Computed values

compound  system  functional  remark  result
α-cristobalite SiO2(101) surface with 4.9 single silanol groups per nm²  O atom (in H3O3Si; bonded to 2 O) of the adsorbed product of the step O-SiH3* + O3 → O-SiH2(OOOH)* (earlier: SiH3(NiPr2) binds at O-H and loses NiPr2 as HNiPr2), adsorbate coverage of 0.61 per nm²  r2SCAN ΔSCF on r2SCAN+rVV10 geometries  its lab check passed, but had no case like this; the product may have lower forms; less sure, as electrons probably drifted into a level that the hole pulls down  BE(O 1s) relative to E_vac of the surface prior to adsorption (single-line experimental calibration) 541.06 eV; ΔBE(O 1s) vs. the substrate peak 3.08 eV; relaxation contribution to the O 1s chemical shift with respect to the substrate peak -0.13 eV
clean Ru(0001)  O atom (bonded to C and Si, and to Ru of the surface) of intact adsorbed SiMe3(OMe), adsorbate coverage of 0.99 per nm²  r2SCAN ΔSCF on r2SCAN+rVV10 geometries  its lab check passed, but had no case like this  O 1s core-level binding energy relative to E_F (calibrated against one experimental peak) 532.56 eV
hydroxylated monoclinic ZrO2(-111), with 4.5 bridging OH per nm²  surface O atom (bonded to 3 Zr, and to Si of the adsorbate; 0.7 Å below the adsorbate-free surface's top heavy atom) beside reacted SiH2Cl2 (split into SiH2 (on O) and 2 × Cl (on Zr)), coverage 0.75 per nm²  PBEsol ΔSCF on r2SCAN+rVV10 geometries  its lab check passed, but had no case like this; other products may be lower  BE(O 1s) relative to E_vac of the surface prior to adsorption (single-line experimental calibration) 535.75 eV; ΔBE(O 1s) vs. the substrate peak 0.93 eV
clean α-Al2O3(0001)  surface O atom (bonded to 3 Al, and to Ga of the adsorbate; level with the adsorbate-free surface's top heavy atom) beside intact adsorbed GaMe3, adsorbate coverage of 0.73 per nm²  PBEsol ΔSCF on r2SCAN+rVV10 geometries  its lab check passed, but had no case like this; at best metastable, as a reacted form is lower  BE(O 1s) relative to E_vac of the surface prior to adsorption (single-line experimental calibration) 536.14 eV; ΔBE(O 1s) vs. the substrate peak 0.68 eV
InGaZnO4 (amorphous, 6.9 surface OH per nm²)  O atom (bonded to O and Ga of the surface) of adsorbed atomic O, adsorbate coverage of 0.86 per nm²  r2SCAN ΔSCF on r2SCAN+rVV10 geometries  its lab check passed, but had no case like this; one small patch, and a learned potential made the glass; the surface is metastable, as it has a lower form; a bond of the surface opens; less sure, as electrons probably drifted into a level that the hole pulls down  BE(O 1s) relative to E_vac of the surface prior to adsorption (single-line experimental calibration) 536.29 eV; ΔBE(O 1s) vs. the substrate peak 1.75 eV; relaxation contribution to the O 1s chemical shift with respect to the substrate peak 0.76 eV
O-covered Mo(110) (0.50 ML, threefold sites, 2×1)  O atom (bonded to H and S; donating an H bond to O) of intact adsorbed MeSO3H, adsorbate coverage of 0.89 per nm²  RPBE ΔSCF on r2SCAN+rVV10 geometries  its lab check passed, but had no case like this; at best metastable, as a reacted form is lower  O 1s core-level binding energy relative to E_F (calibrated against one experimental peak) 533.16 eV
monoclinic HfO2(010) between TiN(001) electrodes with 3.7 more O per nm²  O atom (bonded to 1 Ti at 1.93 Å and 2 Hf at 2.13 to 2.25 Å; 3.1 Å from the defect's centre; 2.1 Å into the monoclinic HfO2(010) from the electrode's outer plane) at O on N's site (in the electrode's outer plane) in a stack  r2SCAN ΔSCF  atoms' shifts narrowly missed their lab check; one small model of the interface; the oxide's binding energies are probably too high  O 1s core-level binding energy referenced to E_F and calibrated against one experimental peak 530.37 eV
hydroxylated monoclinic HfO2 (-111) facet with 2.3 terminal OH and 2.3 μ-OH groups per nm²  surface O atom (bonded to 3 Hf, and to Hf of the adsorbate; 1.4 Å below the adsorbate-free surface's top heavy atom) beside the adsorbed product of the step O-H* + O-Hf(NMe2)3* → (O)2Hf(NMe2)2* + HNMe2 (earlier: Hf(NMe2)4 binds at O-H and loses NMe2 as HNMe2), adsorbate coverage of 0.76 per nm²  PBEsol ΔSCF on r2SCAN+rVV10 geometries  its lab check passed, but had no case like this; the product may have lower forms  BE(O 1s) relative to E_vac of the surface prior to adsorption (single-line experimental calibration) 534.94 eV; ΔBE(O 1s) vs. the substrate peak -0.40 eV
Ir(111), with a quarter layer of O in fcc hollows (2×2)  O atom (bonded to S, and to Ir of the surface; one of 2 alike) of intact adsorbed SO2, coverage 0.98 per nm²  PBEsol ΔSCF on r2SCAN+rVV10 geometries  a bond of the surface opens  O 1s core-level binding energy relative to E_F (calibrated against one experimental peak) 530.62 eV
fully oxygen-covered TiN(111), with the O adatoms extending the N sublattice and a third of them carrying H  surface O atom (bonded to 3 Ti, and to Al of the adsorbate; level with the adsorbate-free surface's top heavy atom) beside intact adsorbed AlMe3, adsorbate coverage of 1.08 per nm²  RPBE ΔSCF on r2SCAN+rVV10 geometries  its lab check passed, but had no case like this; an idealized termination  O 1s core-level binding energy relative to E_F (calibrated against one experimental peak) 530.71 eV
OH-terminated β-Ga2O3(010) with 5.8 terminal and 5.8 bridging hydroxyls per nm²  O atom (in ClMoO2; bonded to Mo, and to Ga of the surface; accepting an H bond from O) of the adsorbed product of the step O-H* + MoO2Cl2 → O-MoO2Cl* + HCl, adsorbate coverage of 0.73 per nm²  HSE06 ΔSCF on r2SCAN+rVV10 geometries  its lab check passed, but had no case like this; the product may have lower forms  BE(O 1s) relative to E_vac of the surface prior to adsorption (single-line experimental calibration) 536.29 eV; ΔBE(O 1s) vs. the substrate peak 0.54 eV
clean Si-Co-Si trilayer-terminated CoSi2(111)  O atom (in OH; bonded to H, and to Si of the surface) of reacted EtCOOH (split into C3H5O (on Co and Si) and OH (on Si)), adsorbate coverage of 0.91 per nm²  RPBE ΔSCF on r2SCAN+rVV10 geometries  its lab check passed, but had no case like this; other products may be lower  O 1s core-level binding energy relative to E_F (calibrated against one experimental peak) 531.19 eV